{"compound": "AlHg2CuTe4", "space_group": "#31", "system": "F(Te) defect, site 2a at 0 0.14 0.65, in the growth that favours it most", "method": "r2SCAN+rVV10 with HSE06 band edges", "E_form (E_F at midgap) [eV]": 1.67}